Relaxed structures from a DFT study of Re on Mo's site beside an adatom of H in free-standing monolayer 2H-MoSe2

They can include metastable forms and reference structures, such as a clean host or a free molecule. Learned potentials proposed many of the starting structures, and made any amorphous part.

A slab (HMo35ReSe72, charge -2), relaxed in r2SCAN+rVV10:
109
Lattice="19.822 0 0 -9.911 17.1663 0 0 0 19" pbc="T T F"
Se -0.017 1.945 7.114
Se 3.308 1.909 7.137
Se -8.234 16.178 7.114
Se 8.318 16.245 7.094
Se 6.614 1.904 7.173
Se 9.92 1.905 7.199
Se 13.217 1.911 7.212
Se -1.671 4.757 7.184
Se 1.646 4.781 7.162
Se 4.957 4.774 7.173
Se 8.266 4.772 7.191
Se 11.574 4.776 7.205
Se 14.871 4.77 7.193
Se -3.304 7.627 7.202
Se -0.004 7.634 7.187
Se 3.306 7.64 7.189
Se 6.611 7.637 7.199
Se 9.924 7.634 7.205
Se 13.223 7.633 7.201
Se -4.957 10.49 7.202
Se -1.648 10.492 7.194
Se 1.662 10.503 7.204
Se 4.96 10.51 7.201
Se 8.264 10.489 7.212
Se 11.567 10.493 7.193
Se -6.626 13.34 7.184
Se -3.301 13.344 7.187
Se 0.016 13.353 7.204
Se 3.349 13.377 7.229
Se -4.946 16.2 7.162
Se -1.641 16.208 7.189
Se 1.671 16.205 7.201
Se 16.491 1.809 7.288
Se 6.665 13.391 7.286
Se 9.813 13.376 7.288
Se 5.019 16.241 7.286
Re 0.045 0.025 8.661
Mo -1.642 2.851 8.835
Mo 1.645 2.853 8.79
Mo 4.95 2.857 8.816
Mo 8.253 2.86 8.841
Mo -0.006 5.716 8.832
Mo 3.297 5.715 8.83
Mo 6.604 5.715 8.841
Mo 1.65 8.58 8.846
Mo -8.262 14.317 8.835
Mo -4.963 14.302 8.832
Mo -1.655 14.303 8.846
Mo -6.617 17.163 8.79
Mo -3.312 17.163 8.83
Mo 13.174 0.029 8.879
Mo 11.563 2.871 8.86
Mo 14.826 2.904 8.877
Mo 9.914 5.723 8.854
Mo 13.233 5.733 8.861
Mo 16.518 5.716 8.856
Mo -4.951 8.585 8.858
Mo -1.65 8.586 8.851
Mo 4.95 8.593 8.853
Mo 8.268 8.577 8.86
Mo 11.583 8.592 8.861
Mo -3.3 11.443 8.851
Mo -0.001 11.442 8.855
Mo 3.312 11.449 8.869
Mo 6.613 11.393 8.879
Mo 9.929 11.386 8.877
Mo 13.21 11.446 8.856
Mo 1.661 14.309 8.869
Mo 4.973 14.315 8.914
Mo 0.007 17.155 8.853
Mo 8.217 14.569 8.974
Mo 6.817 16.997 8.974
Se -0.007 1.819 10.417
Se -8.338 16.25 10.417
Se 3.286 1.896 10.454
Se 6.591 1.903 10.484
Se 9.901 1.908 10.503
Se 13.202 1.922 10.532
Se 16.519 1.882 10.5
Se -1.642 4.746 10.497
Se 1.641 4.738 10.474
Se 4.944 4.755 10.484
Se 8.253 4.764 10.5
Se 11.566 4.778 10.512
Se 14.874 4.788 10.538
Se -3.295 7.627 10.51
Se 0.001 7.617 10.498
Se 3.299 7.616 10.496
Se 6.604 7.619 10.503
Se 9.921 7.626 10.512
Se 13.225 7.635 10.52
Se -4.952 10.498 10.51
Se -1.652 10.489 10.51
Se 1.649 10.485 10.509
Se 4.948 10.482 10.533
Se 8.266 10.47 10.532
Se 11.585 10.486 10.538
Se 6.623 13.314 10.549
Se -6.621 13.369 10.497
Se -3.314 13.357 10.498
Se -0.005 13.351 10.509
Se 3.311 13.355 10.542
Se 9.891 13.363 10.5
Se -4.986 16.217 10.474
Se -1.665 16.214 10.496
Se 1.641 16.209 10.533
Se 4.932 16.244 10.548
Se 8.178 16.165 11.031
H 7.102 15.544 11.906

A slab (HMo35ReSe72, charge -2), relaxed in r2SCAN+rVV10:
109
Lattice="19.822 0 0 -9.911 17.1663 0 0 0 19" pbc="T T F"
Se 3.301 1.932 7.164
Se 6.612 1.908 7.197
Se 9.912 1.906 7.223
Se 13.209 1.907 7.243
Se 16.495 1.921 7.247
Se 1.63 4.735 7.233
Se -1.649 4.769 7.224
Se 4.95 4.776 7.217
Se 8.257 4.778 7.224
Se 11.564 4.776 7.236
Se 14.868 4.787 7.245
Se -3.298 7.635 7.244
Se 0.001 7.619 7.248
Se 3.299 7.625 7.235
Se 6.607 7.642 7.236
Se 9.911 7.646 7.243
Se 13.218 7.645 7.247
Se -4.949 10.498 7.244
Se -1.646 10.487 7.243
Se 1.657 10.486 7.24
Se 4.963 10.501 7.247
Se -3.304 13.342 7.23
Se 0.006 13.342 7.233
Se -8.215 16.173 7.155
Se -4.92 16.193 7.171
Se -1.638 16.201 7.212
Se 1.653 16.207 7.234
Se 4.941 16.201 7.221
Se 8.263 10.517 7.252
Se 11.567 10.512 7.256
Se -6.64 13.363 7.29
Se 3.317 13.351 7.251
Se 6.64 13.382 7.265
Se 9.935 13.39 7.292
Se -0.04 1.751 7.369
Se 8.302 16.276 7.35
Mo 3.32 0.003 8.749
Mo 16.403 0.039 8.912
Mo 1.682 2.828 8.881
Mo 4.955 2.852 8.851
Mo 8.254 2.861 8.869
Mo 11.551 2.865 8.887
Mo 14.852 2.881 8.899
Mo 18.098 2.914 8.912
Mo -3.285 5.733 8.901
Mo -0.007 5.704 8.899
Mo 3.292 5.708 8.881
Mo 6.601 5.724 8.88
Mo 9.906 5.726 8.888
Mo 13.211 5.733 8.896
Mo -4.944 8.593 8.902
Mo -1.647 8.584 8.901
Mo 1.655 8.58 8.896
Mo 4.953 8.582 8.894
Mo 8.254 8.596 8.898
Mo 11.565 8.595 8.902
Mo -6.589 11.43 8.916
Mo -3.295 11.444 8.899
Mo 0.007 11.44 8.896
Mo 3.303 11.439 8.9
Mo 9.913 11.446 8.915
Mo 6.61 11.456 8.911
Mo -4.941 14.317 8.882
Mo -1.649 14.302 8.881
Mo 1.648 14.302 8.893
Mo 4.96 14.319 8.91
Mo 8.264 14.326 8.945
Mo 3.301 17.149 8.896
Mo -3.295 17.162 8.85
Mo -0.008 17.162 8.88
Mo -8.256 14.42 8.988
Re -9.691 16.919 8.995
Se -0.018 1.808 10.489
Se 3.311 1.848 10.508
Se 6.598 1.898 10.511
Se 9.896 1.906 10.534
Se 13.197 1.91 10.545
Se 1.652 4.725 10.541
Se 4.946 4.746 10.526
Se 8.249 4.763 10.534
Se 11.555 4.77 10.544
Se 3.302 7.611 10.545
Se 6.602 7.624 10.545
Se 9.907 7.632 10.548
Se -3.301 13.365 10.544
Se -0.004 13.352 10.547
Se -4.993 16.242 10.493
Se -1.668 16.213 10.531
Se 1.636 16.213 10.544
Se 8.237 16.281 10.54
Se 16.483 1.929 10.569
Se -1.648 4.781 10.586
Se 14.862 4.787 10.553
Se -3.296 7.634 10.559
Se 0.007 7.619 10.551
Se 13.217 7.637 10.554
Se -4.935 10.491 10.568
Se -1.643 10.492 10.557
Se 1.654 10.484 10.555
Se 4.954 10.488 10.557
Se 8.255 10.495 10.566
Se 11.568 10.496 10.568
Se 9.905 13.337 10.599
Se -6.58 13.355 10.562
Se 3.3 13.35 10.551
Se 6.61 13.366 10.581
Se 4.92 16.206 10.592
Se -8.313 16.124 10.941
H 10.384 15.539 11.845

A slab (HMo35ReSe72, charge -2), relaxed in r2SCAN+rVV10:
109
Lattice="19.822 0 0 -9.911 17.1663 0 0 0 19" pbc="T T F"
Se -8.108 16.114 7.14
Se -0.059 1.926 7.32
Se 3.296 1.89 7.294
Se 6.609 1.906 7.305
Se 9.911 1.908 7.33
Se -1.669 4.781 7.324
Se 1.639 4.767 7.313
Se 4.945 4.772 7.317
Se 8.255 4.782 7.331
Se 11.558 4.78 7.341
Se -3.305 7.627 7.346
Se 0.002 7.625 7.34
Se 3.306 7.635 7.335
Se 6.608 7.648 7.341
Se 13.209 7.641 7.347
Se 9.906 7.652 7.345
Se -4.944 10.48 7.334
Se -1.636 10.48 7.333
Se 1.668 10.491 7.338
Se 11.553 10.514 7.348
Se -6.582 13.324 7.322
Se -3.27 13.326 7.309
Se 0.024 13.34 7.331
Se -4.888 16.183 7.277
Se -1.621 16.197 7.308
Se 1.659 16.205 7.334
Se 13.199 1.904 7.356
Se 16.473 1.897 7.384
Se 14.855 4.771 7.361
Se 4.969 10.513 7.353
Se 8.265 10.527 7.365
Se 3.329 13.362 7.364
Se 6.639 13.411 7.403
Se 9.875 13.402 7.388
Se 4.964 16.222 7.379
Se 8.346 16.328 7.563
Re 0.409 0.011 8.838
Mo 1.609 2.857 8.947
Mo -6.577 17.078 8.911
Mo 4.95 2.852 8.952
Mo 8.249 2.861 8.973
Mo 11.544 2.871 8.996
Mo 14.828 2.871 9.026
Mo 18.076 2.917 9.006
Mo -3.294 5.728 9.006
Mo -0.006 5.712 8.988
Mo 3.295 5.714 8.978
Mo 6.593 5.726 8.981
Mo 9.906 5.735 8.992
Mo 13.2 5.737 9.003
Mo -4.953 8.59 9
Mo -1.647 8.584 8.994
Mo 1.656 8.585 8.992
Mo 4.955 8.592 8.997
Mo 8.257 8.601 9.004
Mo 11.559 8.601 9.002
Mo -6.589 11.434 8.991
Mo -3.288 11.436 8.985
Mo 0.014 11.437 8.991
Mo 3.306 11.445 9.008
Mo 6.608 11.463 9.023
Mo 9.924 11.473 9.02
Mo -4.912 14.292 8.955
Mo -1.635 14.294 8.974
Mo 1.652 14.306 9
Mo 4.951 14.325 9.046
Mo -8.207 14.354 8.957
Mo -3.27 17.152 8.954
Mo -0.001 17.156 8.981
Mo 3.276 17.15 9.013
Mo 16.415 0.037 9.103
Mo 8.247 14.353 9.106
Se -0.062 1.814 10.559
Se 3.288 1.868 10.575
Se 6.59 1.897 10.612
Se 9.888 1.905 10.635
Se 1.642 4.724 10.632
Se 4.94 4.745 10.624
Se 8.244 4.767 10.633
Se 0.006 7.619 10.643
Se 3.3 7.615 10.643
Se 6.601 7.628 10.648
Se -1.641 10.488 10.647
Se -3.285 13.348 10.632
Se 0 13.345 10.645
Se -6.575 13.365 10.615
Se -4.928 16.202 10.601
Se -1.648 16.202 10.631
Se 13.172 1.909 10.666
Se 16.475 1.964 10.706
Se -1.647 4.787 10.676
Se 11.547 4.778 10.653
Se 14.85 4.793 10.663
Se -3.299 7.636 10.656
Se 9.906 7.64 10.654
Se 13.21 7.644 10.656
Se -4.938 10.496 10.652
Se 1.653 10.483 10.655
Se 4.952 10.488 10.665
Se 8.269 10.507 10.669
Se 11.577 10.508 10.663
Se 3.289 13.346 10.672
Se 6.595 13.35 10.706
Se 9.965 13.395 10.675
Se -8.186 16.208 10.656
Se 1.621 16.207 10.662
Se 4.873 16.216 10.722
Se 8.161 16.23 10.903
H 7.13 15.617 11.86

A slab (HMo35ReSe72, charge -2, net moment 2 μB), relaxed in r2SCAN+rVV10:
109
Lattice="19.822 0 0 -9.911 17.1663 0 0 0 19" pbc="T T F"
Se -0.007 1.943 7.2
Se 3.317 1.914 7.217
Se 6.621 1.909 7.24
Se 1.655 4.785 7.23
Se 4.964 4.779 7.24
Se -8.231 16.188 7.2
Se -4.939 16.206 7.23
Se 9.925 1.909 7.263
Se 13.228 1.905 7.278
Se 16.515 1.873 7.306
Se -1.659 4.768 7.258
Se 8.271 4.774 7.255
Se 11.572 4.77 7.27
Se 14.872 4.757 7.281
Se -3.305 7.628 7.269
Se 0 7.635 7.256
Se 3.309 7.638 7.253
Se 6.616 7.639 7.263
Se 9.918 7.636 7.27
Se 13.217 7.63 7.275
Se -4.957 10.489 7.269
Se -1.649 10.491 7.262
Se 1.659 10.498 7.264
Se 4.963 10.501 7.268
Se 8.265 10.501 7.278
Se 11.557 10.5 7.281
Se -6.611 13.344 7.258
Se -3.298 13.347 7.256
Se 0.011 13.353 7.263
Se 3.321 13.361 7.282
Se 6.631 13.378 7.317
Se 9.881 13.365 7.306
Se -1.641 16.212 7.253
Se 1.666 16.212 7.268
Se 4.991 16.219 7.318
Se 8.269 16.217 7.325
Re 0.071 0.04 8.761
Mo 6.607 0.001 8.894
Mo 13.21 0.002 8.933
Mo -1.638 2.859 8.908
Mo 1.651 2.865 8.863
Mo 4.963 2.865 8.882
Mo 8.261 2.864 8.904
Mo 11.571 2.863 8.923
Mo 14.867 2.857 8.943
Mo -3.297 5.722 8.923
Mo 0.006 5.718 8.899
Mo 3.305 5.72 8.894
Mo 6.612 5.721 8.904
Mo 9.916 5.724 8.918
Mo 13.22 5.721 8.927
Mo -4.95 8.585 8.925
Mo -1.651 8.585 8.915
Mo 1.657 8.584 8.908
Mo 4.955 8.587 8.913
Mo 8.266 8.587 8.923
Mo 11.565 8.587 8.927
Mo -6.603 11.449 8.923
Mo -3.3 11.443 8.915
Mo 0.002 11.445 8.915
Mo 3.309 11.443 8.924
Mo 6.607 11.437 8.933
Mo 9.908 11.445 8.943
Mo -8.253 14.317 8.908
Mo -4.956 14.311 8.899
Mo -1.648 14.308 8.908
Mo 1.654 14.309 8.924
Mo -6.603 17.163 8.863
Mo 0.004 17.163 8.913
Mo 4.957 14.305 8.958
Mo 8.252 14.344 9.011
Mo 6.639 17.14 9.011
Se 0.011 1.841 10.496
Se 3.302 1.905 10.517
Se 6.602 1.908 10.546
Se 1.655 4.749 10.542
Se 4.954 4.762 10.546
Se -4.97 16.224 10.542
Se -8.31 16.254 10.496
Se 9.906 1.908 10.564
Se 13.21 1.908 10.59
Se 16.539 1.932 10.6
Se -1.633 4.763 10.562
Se 8.258 4.767 10.561
Se 11.563 4.77 10.576
Se 14.874 4.774 10.583
Se -3.295 7.631 10.575
Se 0.007 7.623 10.558
Se 3.304 7.619 10.557
Se 6.606 7.624 10.564
Se 9.913 7.628 10.576
Se 13.22 7.631 10.578
Se -4.949 10.496 10.575
Se -1.648 10.492 10.568
Se 1.651 10.485 10.568
Se 4.951 10.479 10.579
Se 8.258 10.484 10.59
Se 11.572 10.493 10.583
Se 3.291 13.344 10.59
Se 6.594 13.323 10.605
Se -6.602 13.37 10.562
Se -3.305 13.36 10.558
Se -0.004 13.352 10.568
Se 9.943 13.356 10.6
Se -1.66 16.217 10.557
Se 1.641 16.213 10.579
Se 4.925 16.214 10.605
Se 8.153 16.15 10.858
H 7.078 15.529 11.8

A slab (HMo35ReSe72, charge -2, net moment 4 μB), relaxed in r2SCAN+rVV10:
109
Lattice="19.822 0 0 -9.911 17.1663 0 0 0 19" pbc="T T F"
Se -8.108 16.154 7.132
Se 3.322 1.916 7.243
Se -0.02 1.966 7.231
Se -1.665 4.829 7.231
Se 1.65 4.795 7.25
Se -4.884 16.193 7.235
Se 6.632 1.909 7.253
Se 9.932 1.904 7.277
Se 13.236 1.885 7.312
Se 14.877 4.747 7.299
Se 4.961 4.78 7.26
Se 8.273 4.775 7.273
Se 11.578 4.763 7.29
Se -3.313 7.638 7.282
Se -0.006 7.644 7.271
Se 3.298 7.637 7.267
Se 6.612 7.641 7.28
Se 9.913 7.64 7.289
Se 13.214 7.63 7.289
Se -4.96 10.488 7.279
Se -1.656 10.488 7.272
Se 1.642 10.49 7.276
Se 4.94 10.486 7.292
Se 8.25 10.515 7.314
Se 11.547 10.508 7.295
Se -6.593 13.335 7.277
Se -3.287 13.335 7.262
Se 0.001 13.339 7.275
Se 3.291 13.34 7.312
Se 6.564 13.343 7.317
Se 9.867 13.404 7.347
Se -1.625 16.201 7.261
Se 1.651 16.196 7.29
Se 4.926 16.172 7.305
Se 16.545 1.832 7.369
Se 8.356 16.26 7.595
Re 0.41 0.09 8.817
Mo 1.654 2.891 8.889
Mo 4.974 2.863 8.9
Mo 8.271 2.861 8.921
Mo 11.57 2.854 8.946
Mo -1.649 3.005 8.934
Mo -3.29 5.739 8.942
Mo -0.013 5.74 8.921
Mo 3.299 5.731 8.915
Mo 6.612 5.724 8.923
Mo 9.918 5.724 8.937
Mo 13.223 5.722 8.946
Mo -4.957 8.592 8.94
Mo -1.657 8.592 8.932
Mo 1.645 8.588 8.929
Mo 4.944 8.573 8.936
Mo 8.258 8.589 8.947
Mo 11.564 8.59 8.945
Mo -6.601 11.443 8.941
Mo -3.301 11.44 8.931
Mo -0.01 11.436 8.935
Mo -4.924 14.298 8.915
Mo -1.647 14.296 8.925
Mo -8.198 14.354 8.929
Mo -6.539 17.132 8.875
Mo -3.27 17.161 8.908
Mo -0.002 17.159 8.933
Mo 14.872 2.856 8.969
Mo 3.277 11.422 8.952
Mo 6.564 11.43 8.97
Mo 9.914 11.458 8.966
Mo 1.625 14.289 8.951
Mo 4.912 14.284 8.999
Mo 3.278 17.129 8.971
Mo 8.139 14.199 9.056
Mo 6.441 17.076 9.06
Se -0.015 1.888 10.519
Se 3.314 1.905 10.533
Se 6.611 1.906 10.565
Se 9.908 1.904 10.589
Se 13.214 1.901 10.613
Se 16.56 1.914 10.605
Se -1.641 4.831 10.633
Se 1.652 4.762 10.567
Se 4.952 4.76 10.564
Se 8.26 4.765 10.581
Se 11.568 4.767 10.595
Se 14.877 4.774 10.605
Se -3.305 7.642 10.595
Se -0.002 7.634 10.583
Se 3.29 7.616 10.585
Se 6.602 7.621 10.589
Se 9.913 7.63 10.596
Se 13.217 7.632 10.598
Se -4.951 10.495 10.596
Se -1.659 10.488 10.593
Se 1.627 10.474 10.6
Se 4.92 10.453 10.611
Se 8.255 10.491 10.609
Se 11.569 10.498 10.606
Se -3.296 13.348 10.584
Se -0.023 13.336 10.598
Se 3.248 13.315 10.622
Se -6.579 13.36 10.582
Se 9.947 13.38 10.613
Se -8.161 16.22 10.598
Se -4.915 16.214 10.562
Se -1.651 16.206 10.582
Se 1.609 16.196 10.61
Se 6.509 13.267 10.697
Se 4.828 16.16 10.71
Se 8.163 16.154 10.767
H 7.291 15.619 11.868

A slab (HMo35ReSe72, charge -1, net moment 1 μB), relaxed in HSE06:
109
Lattice="19.6876 0 0 -9.8438 17.05 0 0 0 19" pbc="T T F"
Se 3.279 1.935 7.192
Se 6.568 1.894 7.229
Se 9.85 1.891 7.249
Se 4.918 4.746 7.244
Se 8.204 4.741 7.248
Se -8.179 16.052 7.241
Se -4.895 16.081 7.212
Se -1.627 16.092 7.24
Se 13.129 1.892 7.268
Se 16.4 1.895 7.279
Se -1.64 4.748 7.256
Se 1.622 4.72 7.26
Se 11.489 4.738 7.262
Se 14.771 4.745 7.274
Se -3.28 7.586 7.273
Se -0.001 7.576 7.274
Se 3.277 7.577 7.259
Se 6.563 7.583 7.258
Se 9.847 7.583 7.267
Se 13.128 7.584 7.273
Se -4.924 10.426 7.281
Se -1.639 10.419 7.271
Se 1.644 10.419 7.265
Se 4.929 10.425 7.27
Se 8.209 10.428 7.275
Se 11.49 10.424 7.279
Se -6.579 13.26 7.305
Se -3.282 13.253 7.262
Se 0.006 13.255 7.26
Se 3.291 13.26 7.271
Se 6.583 13.274 7.283
Se 9.866 13.277 7.318
Se 1.646 16.098 7.259
Se 4.919 16.093 7.26
Se -0.028 1.786 7.369
Se 8.261 16.132 7.363
Mo 3.291 0.032 8.78
Mo 16.344 0.011 8.932
Mo 1.673 2.829 8.903
Mo 4.921 2.836 8.874
Mo 8.202 2.84 8.889
Mo 11.48 2.839 8.907
Mo 14.758 2.851 8.921
Mo 17.998 2.901 8.937
Mo -3.273 5.697 8.924
Mo -0.004 5.678 8.92
Mo 3.272 5.678 8.901
Mo 6.56 5.683 8.898
Mo 9.842 5.681 8.906
Mo 13.124 5.688 8.917
Mo -4.919 8.529 8.925
Mo -1.639 8.53 8.923
Mo 1.645 8.526 8.915
Mo 4.922 8.521 8.91
Mo 8.2 8.524 8.915
Mo 11.485 8.525 8.923
Mo -3.274 11.37 8.923
Mo 0.005 11.366 8.916
Mo 3.282 11.364 8.917
Mo 6.565 11.372 8.926
Mo 9.85 11.353 8.933
Mo 13.124 11.358 8.94
Mo -4.915 14.206 8.911
Mo -1.637 14.207 8.903
Mo 1.641 14.207 8.912
Mo 4.926 14.21 8.926
Mo -3.271 17.046 8.873
Mo -0.002 17.045 8.899
Mo 3.28 17.038 8.915
Mo -8.193 14.239 9.002
Mo 8.204 14.197 8.958
Re -9.677 16.889 9.013
Se -0.005 1.845 10.531
Se 3.29 1.853 10.532
Se 6.556 1.886 10.524
Se 9.833 1.892 10.547
Se 4.917 4.718 10.539
Se 8.196 4.727 10.547
Se -4.961 16.138 10.504
Se -1.653 16.107 10.545
Se 13.114 1.893 10.56
Se 16.384 1.899 10.581
Se 1.645 4.711 10.557
Se 11.478 4.732 10.558
Se 14.763 4.745 10.568
Se -1.638 4.762 10.6
Se -3.278 7.586 10.574
Se 0.008 7.577 10.566
Se 3.282 7.565 10.558
Se 6.558 7.567 10.557
Se 9.839 7.569 10.562
Se 13.125 7.576 10.571
Se -4.91 10.418 10.578
Se -1.633 10.424 10.572
Se 1.643 10.417 10.567
Se 4.921 10.412 10.565
Se 8.198 10.408 10.574
Se 11.485 10.407 10.587
Se 9.832 13.226 10.603
Se -6.523 13.25 10.593
Se -3.273 13.274 10.563
Se -0.001 13.264 10.56
Se 3.277 13.258 10.565
Se 6.554 13.257 10.591
Se 1.629 16.102 10.558
Se 4.898 16.094 10.591
Se 8.196 16.126 10.566
Se -8.282 15.994 10.88
H 10.297 15.414 11.808

A slab (HMo35ReSe72, charge -2), relaxed in HSE06:
109
Lattice="19.6876 0 0 -9.8438 17.05 0 0 0 19" pbc="T T F"
Se 3.272 1.921 7.174
Se 6.565 1.892 7.204
Se 9.842 1.892 7.227
Se 13.111 1.893 7.249
Se -1.644 4.736 7.235
Se 1.616 4.696 7.244
Se 4.912 4.743 7.225
Se 8.198 4.746 7.229
Se 11.481 4.745 7.242
Se 3.276 7.57 7.243
Se 6.561 7.59 7.241
Se 9.842 7.595 7.249
Se -1.631 10.41 7.25
Se 1.649 10.411 7.248
Se -3.269 13.242 7.235
Se 0.013 13.246 7.238
Se -8.143 16.043 7.175
Se -4.867 16.069 7.172
Se -1.621 16.086 7.215
Se 1.64 16.094 7.237
Se 4.902 16.093 7.227
Se 16.368 1.916 7.254
Se 14.761 4.759 7.254
Se -3.277 7.582 7.253
Se 0.002 7.561 7.259
Se 13.125 7.594 7.253
Se -4.915 10.424 7.255
Se 4.932 10.43 7.254
Se 8.209 10.447 7.26
Se 11.489 10.44 7.261
Se -6.575 13.262 7.291
Se 3.298 13.26 7.257
Se 6.597 13.296 7.271
Se 9.872 13.305 7.305
Se -0.051 1.731 7.39
Se 8.247 16.182 7.375
Mo -6.519 17.044 8.742
Mo 4.919 2.83 8.85
Mo -3.264 17.04 8.847
Mo 16.276 0.055 8.915
Mo 1.66 2.807 8.887
Mo 8.196 2.841 8.866
Mo 11.466 2.845 8.885
Mo 14.737 2.866 8.9
Mo 17.954 2.893 8.917
Mo -3.269 5.697 8.904
Mo -0.007 5.659 8.903
Mo 3.266 5.668 8.883
Mo 6.554 5.685 8.879
Mo 9.835 5.689 8.886
Mo 13.115 5.699 8.896
Mo -4.914 8.531 8.903
Mo -1.636 8.523 8.903
Mo 1.645 8.518 8.897
Mo 4.92 8.523 8.893
Mo 8.197 8.536 8.897
Mo 11.483 8.537 8.902
Mo -6.548 11.353 8.917
Mo -3.265 11.362 8.899
Mo 0.01 11.359 8.896
Mo 3.284 11.361 8.9
Mo 6.564 11.383 8.91
Mo 9.85 11.369 8.915
Mo -4.892 14.207 8.88
Mo -1.629 14.199 8.879
Mo 1.639 14.203 8.891
Mo 4.928 14.222 8.91
Mo 8.204 14.231 8.946
Mo -0.006 17.043 8.877
Mo 3.268 17.031 8.894
Mo -8.172 14.286 8.99
Re -9.602 16.801 9.001
Se -0.03 1.794 10.484
Se 3.289 1.824 10.496
Se 6.552 1.881 10.499
Se 9.824 1.892 10.524
Se 13.096 1.896 10.537
Se 1.64 4.688 10.539
Se 4.911 4.709 10.518
Se 8.19 4.729 10.524
Se 11.471 4.739 10.536
Se 14.753 4.759 10.546
Se 0.008 7.563 10.545
Se 3.281 7.557 10.539
Se 6.557 7.571 10.538
Se 9.836 7.58 10.54
Se 13.123 7.587 10.548
Se 1.646 10.411 10.548
Se 4.922 10.417 10.548
Se -3.265 13.268 10.537
Se 0.002 13.258 10.539
Se 3.28 13.26 10.543
Se -4.947 16.125 10.484
Se -1.652 16.099 10.521
Se 1.621 16.1 10.537
Se 8.178 16.189 10.521
Se 16.352 1.923 10.566
Se -1.644 4.75 10.583
Se -3.276 7.583 10.554
Se -4.9 10.417 10.559
Se -1.627 10.417 10.551
Se 8.2 10.425 10.556
Se 11.488 10.423 10.563
Se 9.841 13.249 10.587
Se -6.51 13.253 10.562
Se 6.565 13.278 10.575
Se 4.878 16.098 10.585
Se -8.248 15.989 10.937
H 10.314 15.405 11.828

A slab (HMo35ReSe72, charge -2), relaxed in HSE06:
109
Lattice="19.6876 0 0 -9.8438 17.05 0 0 0 19" pbc="T T F"
Se -0.021 1.947 7.124
Se 3.284 1.896 7.149
Se -8.169 16.058 7.124
Se 8.268 16.14 7.093
Se 6.567 1.89 7.185
Se 9.849 1.892 7.21
Se 13.119 1.903 7.222
Se -1.662 4.728 7.196
Se 4.92 4.742 7.184
Se 8.207 4.738 7.202
Se 11.492 4.745 7.216
Se 14.768 4.737 7.207
Se 1.633 4.754 7.174
Se -3.282 7.576 7.215
Se -0.005 7.585 7.199
Se 3.282 7.589 7.2
Se 6.563 7.583 7.21
Se 9.855 7.579 7.216
Se 13.132 7.581 7.214
Se -4.924 10.419 7.215
Se -1.636 10.422 7.207
Se 1.653 10.434 7.216
Se 4.927 10.438 7.213
Se 8.207 10.409 7.222
Se 11.486 10.42 7.207
Se -6.581 13.246 7.196
Se -3.277 13.253 7.199
Se 0.019 13.264 7.216
Se 3.333 13.291 7.241
Se -4.91 16.087 7.174
Se -1.63 16.097 7.2
Se 1.66 16.097 7.213
Se 16.376 1.789 7.308
Se 6.631 13.303 7.304
Se 9.738 13.287 7.308
Se 4.993 16.141 7.304
Re 0.054 0.032 8.657
Mo -1.635 2.84 8.84
Mo 1.633 2.837 8.793
Mo 4.913 2.836 8.819
Mo 8.194 2.839 8.845
Mo -0.009 5.681 8.837
Mo 3.273 5.68 8.834
Mo 6.556 5.676 8.845
Mo -8.203 14.213 8.841
Mo -4.929 14.202 8.837
Mo -6.57 17.045 8.793
Mo -3.288 17.045 8.834
Mo 13.078 0.041 8.883
Mo 11.478 2.853 8.864
Mo 14.713 2.882 8.883
Mo 9.845 5.683 8.858
Mo 13.138 5.695 8.867
Mo 16.406 5.678 8.862
Mo -4.919 8.527 8.864
Mo -1.638 8.528 8.856
Mo 1.639 8.524 8.851
Mo 4.914 8.532 8.856
Mo 8.21 8.513 8.864
Mo 11.501 8.53 8.866
Mo 6.575 11.304 8.883
Mo 9.852 11.301 8.883
Mo -3.277 11.367 8.856
Mo 0.001 11.367 8.86
Mo 3.291 11.375 8.874
Mo 13.121 11.369 8.862
Mo -1.642 14.207 8.851
Mo 1.653 14.212 8.874
Mo 4.943 14.22 8.919
Mo 0.003 17.039 8.857
Mo 8.162 14.494 8.98
Mo 6.79 16.871 8.98
Se -0.006 1.811 10.412
Se 3.261 1.883 10.449
Se -8.278 16.139 10.411
Se 6.543 1.889 10.48
Se 9.83 1.894 10.501
Se 13.103 1.913 10.531
Se 16.405 1.867 10.493
Se -1.633 4.717 10.497
Se 1.629 4.708 10.47
Se 4.908 4.722 10.48
Se 8.194 4.73 10.496
Se 11.483 4.746 10.51
Se 14.77 4.756 10.536
Se -3.273 7.577 10.508
Se 0.001 7.567 10.496
Se 3.275 7.566 10.494
Se 6.555 7.565 10.501
Se 9.852 7.571 10.51
Se 13.134 7.582 10.517
Se -4.919 10.427 10.508
Se -1.639 10.42 10.507
Se 1.641 10.417 10.507
Se 4.915 10.41 10.529
Se 8.208 10.39 10.531
Se 11.504 10.413 10.536
Se 6.589 13.222 10.542
Se -6.575 13.276 10.497
Se -3.29 13.267 10.496
Se -0.002 13.262 10.507
Se 3.294 13.268 10.539
Se 9.819 13.273 10.494
Se -4.951 16.106 10.47
Se -1.654 16.103 10.494
Se 1.63 16.101 10.529
Se 4.902 16.144 10.543
Se 8.126 16.058 11.05
H 7.052 15.434 11.907
